Computed values

Experimentally, KIO4 (I41/a) has a static permittivity of 5.09 (scheelite structure, polycrystal, 298 K). At the r2SCAN0 level, scheelite-type KIO$_4$ shows a static dielectric constant κ of 5.4.